Computed values

rhombohedral Sn$_4$CdHg$_3$Se$_8$ (space group R3m) by BEEF-vdW -> heat of formation -0.20 eV atom⁻¹
monoclinic MgCd$_3$S$_2$Te$_2$ (space group Cm) by TM -> heat of formation -0.64 eV atom⁻¹
W4S6TeSe (space group Pm) by BEEF-vdW -> heat of formation -0.68 eV atom⁻¹
CuInSn2 (space group P4/mmm) by r2SCAN -> heat of formation 0.17 eV atom⁻¹
orthorhombic Ba$_3$Mg$_6$Cu$_2$AgIn$_3$ (space group Fmm2) by LDA (remark: doubtful: it includes the strain energy of another functional's geometry) -> heat of formation -0.19 eV atom⁻¹
trigonal GaAlPAs (space group P3m1) by PBEsol -> heat of formation -0.42 eV atom⁻¹
RhNi5Cu6 (space group P2/m) by SevenNet-l3i5 (machine-learned potential) -> heat of formation 0.03 eV atom⁻¹
trigonal SrPb$_2$Te$_3$ (space group P-3m1) by SevenNet-l3i5 (machine-learned potential) -> heat of formation -0.86 eV atom⁻¹
trigonal ordered In$_{0.5}$Ga$_{0.5}$Te (space group P-3m1), 2D sheet, 1-layer by optB88-vdW (remark: doubtful: it includes the strain energy of another functional's geometry) -> heat of formation -0.25 eV atom⁻¹
tetragonal MnCoRh$_2$Al$_4$ (space group I4mm) by PBEsol -> heat of formation -0.75 eV atom⁻¹
BaTa2Se3S3 (space group Cm) by HSE06 -> heat of formation -1.14 eV atom⁻¹
orthorhombic Sc$_3$Au$_3$ZnSn$_2$ (space group Amm2) by optB88-vdW (remark: doubtful: it includes the strain energy of another functional's geometry) -> heat of formation -0.62 eV atom⁻¹